r2SCAN gives an In atom (bonded to 5 O; to 6 O without the defect; 2.77 Å from the defect) at an O vacancy holding one H (charge +1; as H on metal; the missing O was bonded to 4 In; nearest metals In at 1.9 Å, In at 2.3 Å, In at 2.6 Å, In at 2.8 Å and In at 3.3 Å) in amorphous In-Ga oxide (In:Ga = 3:1) (remark: such values missed their lab check, which had only other elements; a learned potential made the glass) a quadrupole coupling C_Q of ¹¹⁵In of -377 MHz and a field-gradient asymmetry η of 0.44.